Calculated properties

PET-MAD-S 1.6+D3(BJ) (machine-learned potential) gives ordered Mg₀.₂₅Hg₀.₅Zn₀.₂₅Te (P4̄m2) an elastic constant C44 of 21.46 GPa, a Poisson's ratio (Hill average) of 0.344, a longitudinal speed of sound in a polycrystal of 3.130 km/s, a transverse speed of sound in a polycrystal of 1.526 km/s and an elastic Debye temperature of 159.8 K. r2SCAN predicts that CrTa₄NbB₆ (P2/m) has a bulk modulus of 256 GPa.